Simulation summary

Formula	Space group	Case	Method	Calculated minimum direct energy gap [eV]
Al<sub>3</sub>AsSb<sub>2</sub>	P3m1	-1% biaxial strain parallel to (10-10)	PBE0@PBE	1.697